Formula & Symmetry & Case & Method & Remark & Result \\
\hline
SiO2(101) surface in the α-cristobalite phase with a silanol number of 4.9 OH/nm² (single silanols) & - & etch step (*O)SiF2(CH3) + HF(g) → *OH + SiF3(CH3)(g) (HF breaking the last Si-O back bond), simulation box with 1.63 nm² in-plane area & HSE06-D3(BJ)//r2SCAN+rVV10 & r2SCAN+rVV10 missed its lab check on barriers & forward barrier from the adsorbed state 1.27 eV; transition-state energy minus the sum of the isolated reactant energies 0.73 eV; reverse barrier from the adsorbed products 1.04 eV \\
monoclinic HfO2 & P21/c & complex of hafnium-site titanium and a nitrogen interstitial, charge 0, spin 1/2, about C1 symmetry, nucleus: O with 1 N at 1.32 Å, 1 Ti at 1.94 Å and 2 Hf at 2.54 to 2.81 Å, part of the defect, 1.32 Å from the atom with the most spin & r2SCAN on HSE06 geometries & this charge is never the stable one; in a test radical the isotropic part was over 25% off the all-electron value & a_iso(¹⁷O) -47.1 MHz; anisotropic part b of the ¹⁷O hyperfine interaction (A∥ = a_iso + 2b) -59.8 MHz \\